- MgAl2S2Se2 (space group No. 109), neutral Al vacancy defect, 28-atom simulation cell, with respect to the elemental phases: GGA-PBE (remark: doubtful: it includes the strain energy of another functional's geometry) formation energy 5.2 eV
- orthorhombic barium dichloride, neutral Cl vacancy defect (12-fold site), Cl-rich limit, 24-atom supercell: GGA-PBEsol formation energy 4.3 eV
- BaSc4Si3 (space group No. 123), neutral Si vacancy defect (5-fold site), 32-atom simulation cell, with respect to the elemental phases: GGA-PBE formation energy 2.5 eV
- Sn4Ge7Si (space group No. 156), neutral Sn vacancy defect (site 3 of 4), 36-atom simulation cell, with respect to the elemental phases: rev-vdW-DF2 (remark: doubtful: it includes the strain energy of another functional's geometry) formation energy 1.3 eV
- Co3PdSi4 (space group R3), neutral Pd-on-Si antisite (next to 6 Co, 1 Pd and 6 Si), 32-atom cell, from the pure elements: DFT-LDA (remark: doubtful: it includes the strain energy of another functional's geometry) formation energy 0.6 eV
- TaNb2Ru9 (space group P4/mmm), neutral Ta-on-Nb antisite, 24-atom cell, from the pure elements: PET-OMat-S (machine-learned potential) formation energy -0.3 eV
- Cd2SSe (space group No. 123), neutral Cd vacancy defect (next to 2 S and 4 Se), 32-atom simulation cell, with respect to the elemental phases: GGA-PBE (remark: doubtful: it includes the strain energy of another functional's geometry) formation energy 2.0 eV
- GeSiO4 (space group No. 14), neutral antisite Si on the Ge sublattice, 36-atom simulation cell, with respect to the elemental phases: PBE+rVV10L (remark: doubtful: it includes the strain energy of another functional's geometry) formation energy -3.0 eV
- Mo4S3Te5 (space group P3m1), neutral H interstitial, 36-atom cell, from the pure elements: rev-vdW-DF2 formation energy 0.4 eV
- W2Mo3S3Se7 (space group No. 8), neutral W vacancy defect (next to 2 S and 4 Se), 30-atom simulation cell, with respect to the elemental phases: PET-OMat-S+D3(BJ) (machine-learned potential) formation energy 4.8 eV
- Ge4Si3 (space group Cm), neutral Ge-on-Si antisite (site 6 of 6), 42-atom cell, Ge-rich: PET-MAD-S 1.6 (machine-learned potential) formation energy 0.0 eV
- wurtzite carborundum, neutral C vacancy defect, C-rich limit, 48-atom supercell: GGA-PBEsol formation energy 4.9 eV
- B2NP (space group Cm), neutral B vacancy (site 2 of 6), 24-atom cell, from the pure elements: WC (remark: doubtful: it includes the strain energy of another functional's geometry) formation energy 1.9 eV
- NaLiNb2O6 (space group R3), neutral Na interstitial, 40-atom cell, from the pure elements: GGA-PBE formation energy 0.9 eV
- ScInSi2O7 (space group No. 5), neutral Sc interstitial, 33-atom simulation cell, with respect to the elemental phases: GGA-PBE formation energy 1.1 eV
- theta-CuGa2 (space group P4/mmm), neutral Ga vacancy, 24-atom cell, Ga-rich: GGA-PBEsol formation energy 1.2 eV
- vacancy-ordered double perovskite rubidium hexachlorostannate(IV) (space group No. 225), neutral Sn vacancy defect, 36-atom simulation cell, with respect to the elemental phases: PBE+D3(BJ) (remark: doubtful: it includes the strain energy of another functional's geometry) formation energy 8.0 eV
- WSeTe (space group No. 186), neutral antisite Te on the Se sublattice, 24-atom simulation cell, with respect to the elemental phases: rev-vdW-DF2 formation energy 0.7 eV
- KMo2AgC2 (space group No. 187), neutral Mo vacancy defect, 24-atom simulation cell, with respect to the elemental phases: SevenNet-0 (machine-learned potential) formation energy 2.7 eV
- Mg2CdZnO4 (space group No. 8), neutral Zn vacancy defect, 32-atom simulation cell, with respect to the elemental phases: r2SCAN meta-GGA formation energy 6.3 eV
- Al6P5As (space group No. 115), neutral antisite As on the P sublattice (site 3 of 3), 48-atom simulation cell, with respect to the elemental phases: GGA-PBE (remark: doubtful: it includes the strain energy of another functional's geometry) formation energy 0.4 eV
- NaSb2 (space group No. 227), neutral Sb vacancy defect, Sb-rich limit, 48-atom supercell: PET-OMAD-S (machine-learned potential) (remark: doubtful: the cell's symmetry or starting geometry may have kept it from a lower structure) formation energy 0.3 eV
- Ta2Nb3N5 (space group No. 187), neutral B in an interstitial position, 40-atom simulation cell, with respect to the elemental phases: PET-OMAD-S (machine-learned potential) formation energy 3.9 eV
- InGa4Sb5 (space group No. 8), neutral antisite Ga on the Sb sublattice (site 5 of 5), 30-atom simulation cell, with respect to the elemental phases: r2SCAN meta-GGA (remark: doubtful: it includes the strain energy of another functional's geometry) formation energy 1.2 eV